First-principles data

Zr2InN (P6_3/mmc) by DFT-r2SCAN → nearest neighbours (Zr–N) 2.27 Å, nearest neighbours (Zr–In) 3.12 Å
Ca2MnO4 (I4_1/acd) by r2SCAN+U → nearest neighbours (Mn–O) 1.86 Å, nearest neighbours (Ca–O) 2.30 Å